DFT results

Q: What does r2SCAN give for Ni at the Σ7 [0001] symmetric tilt grain boundary with (21-30) boundary plane in hcp Ru (solute coverage 1.64 atoms/nm²) (remark: this method missed its lab check)?
A: The segregation energy at the most favorable segregation site, referenced to the lowest-energy bulk Ru site (negative means segregation is favorable) is -0.55 eV.